Computed values

Calculations on SrAuTeO6 [C2] with r2SCAN yield an electric field gradient (EFG) Vzz at gold nuclei of -9.64 ×10²¹ V/m² and a ηQ(Au) of 0.72.
Calculations on Sr2InN [P21/m] with r2SCAN+rVV10 yield an electric field gradient (EFG) Vzz at indium nuclei of -8.59 ×10²¹ V/m², a ηQ(In) of 0.08, a magnitude of the In quadrupole coupling constant of 160 MHz, a frequency of the uppermost In NQR line of 26.7 MHz and a ηQ(N) of 0.19.
With r2SCAN, we obtain for Cu2Au4Al [I4/mmm] an electric field gradient (EFG) Vzz at gold nuclei of 14.7 ×10²¹ V/m² and a ηQ(Au) of 0.60.
Calculations on rhombohedral Ca2PdPt3 [R-3m] with r2SCAN yield an electric field gradient (EFG) Vzz at platinum nuclei of -26.0 ×10²¹ V/m² and a ηQ(Pt) of 0.04.
Calculations on tetragonal KCoOsP2 [I-4m2] with r2SCAN yield an electric field gradient (EFG) Vzz at cobalt nuclei of -0.46 ×10²¹ V/m².
With r2SCAN, we obtain for SrIrZnSn [R3m] an electric field gradient (EFG) Vzz at iridium nuclei of 26.5 ×10²¹ V/m² and a ηQ(Ir) of 0.00.
Calculations on orthorhombic AuSnSb2 [Cmmm] with r2SCAN+rVV10 yield an electric field gradient (EFG) Vzz at gold nuclei of 10.8 ×10²¹ V/m², a ηQ(Au) of 0.51, a magnitude of the Au quadrupole coupling constant of 143 MHz and a frequency of the uppermost Au NQR line of 74.5 MHz.
Calculations on rhombohedral Ba2NiCu2 [R-3m] with r2SCAN+rVV10 yield an electric field gradient (EFG) Vzz at barium nuclei of -5.68 ×10²¹ V/m², a ηQ(Ba) of 0.00, a magnitude of the Ba quadrupole coupling constant of 32.4 MHz, a frequency of the uppermost Ba NQR line of 16.2 MHz, an electric field gradient (EFG) Vzz at nickel nuclei of 2.60 ×10²¹ V/m² and a ηQ(Ni) of 0.00.
With r2SCAN, we obtain for Nb2VPd9 [P4/mmm] an electric field gradient (EFG) Vzz at niobium nuclei of 0.38 ×10²¹ V/m², a ηQ(Nb) of 0.00, a magnitude of the Nb quadrupole coupling constant of 2.92 MHz, a frequency of the uppermost Nb NQR line of 0.486 MHz, an electric field gradient (EFG) Vzz at vanadium nuclei of 1.59 ×10²¹ V/m² and a ηQ(V) of 0.00.
Calculations on orthorhombic WRh2Pt [Amm2] with r2SCAN yield an electric field gradient (EFG) Vzz at platinum nuclei of -4.65 ×10²¹ V/m² and a ηQ(Pt) of 0.62.
Calculations on petzite Ag3AuTe2 with r2SCAN yield an electric field gradient (EFG) Vzz at gold nuclei of -38.0 ×10²¹ V/m², a ηQ(Au) of 0.00, a magnitude of the Au quadrupole coupling constant of 502 MHz and a frequency of the uppermost Au NQR line of 251 MHz.
Calculations on orthorhombic TiNbAuGa [Pmmm] with r2SCAN yield an electric field gradient (EFG) Vzz at gold nuclei of -24.4 ×10²¹ V/m², a ηQ(Au) of 0.81, a magnitude of the Au quadrupole coupling constant of 323 MHz and a frequency of the uppermost Au NQR line of 178 MHz.
Calculations on monoclinic Ba6AuAs2P [P21/c] with r2SCAN+rVV10 yield an electric field gradient (EFG) Vzz at gold nuclei of -59.6 ×10²¹ V/m², a ηQ(Au) of 0.08, a magnitude of the Au quadrupole coupling constant of 788 MHz and a frequency of the uppermost Au NQR line of 395 MHz.
Calculations on orthorhombic ErIrSi [Pnma] with r2SCAN yield an electric field gradient (EFG) Vzz at iridium nuclei of -14.9 ×10²¹ V/m², a ηQ(Ir) of 0.91, a magnitude of the Ir quadrupole coupling constant of 295 MHz and a frequency of the uppermost Ir NQR line of 166 MHz.
With r2SCAN+rVV10, we obtain for Rb6HgO2 [P-31m] an electric field gradient (EFG) Vzz at mercury nuclei of 9.05 ×10²¹ V/m² and a ηQ(Hg) of 0.00.
With r2SCAN, we obtain for tetragonal Sc2AgAu [P4/mmm] an electric field gradient (EFG) Vzz at gold nuclei of 6.56 ×10²¹ V/m², a ηQ(Au) of 0.00, a magnitude of the Au quadrupole coupling constant of 86.8 MHz and a frequency of the uppermost Au NQR line of 43.4 MHz.